DFT results

Within HSE06//r²SCAN+rVV10, Ge(100)-(2×1), with one H on each dimer atom, after replacing 6.3 H per nm² by Br (1.28 nm² cell) (remark: r2SCAN+rVV10 missed its lab check on level shifts) is found to have a vacuum-level shift ΔE_vac from the unmodified surface, with the slab-interior potential as reference of 1.31 eV. Within RPBE//r²SCAN+rVV10, initially bare GaN(10-10), after adsorbing 1.0 HBr per nm² (0.99 nm² cell) is found to have a vacuum-level shift ΔE_vac from the unmodified surface, with the slab-interior potential as reference of 0.45 eV. initially bare Si(100), with buckled dimers (p(2×2)), after adsorbing 3.4 I per nm² (1.18 nm² cell) was studied in rev-vdW-DF2//r²SCAN+rVV10 (remark: r2SCAN+rVV10 missed its lab check on level shifts), where its vacuum-level shift ΔE_vac from the unmodified surface, with the slab-interior potential as reference equals 0.15 eV.